Calculated properties

r2SCAN+rVV10 run on BiSbAs2 (P3m1) finished: shear modulus = 16 GPa, Young's modulus = 41 GPa
r2SCAN, from the optical spectrum run on CuMgS2 (R3m) finished: plasma energy of the free electrons = 3.09 eV
PBEsol against the same mixture relaxed again run on Tl₅CdZrLu (#123), compare: mixture finished: energy in PBEsol above the mixture of its competing phases = 24 meV per atom
r2SCAN run on CoSbSe (#61) finished: calculated band gap = 0.5 eV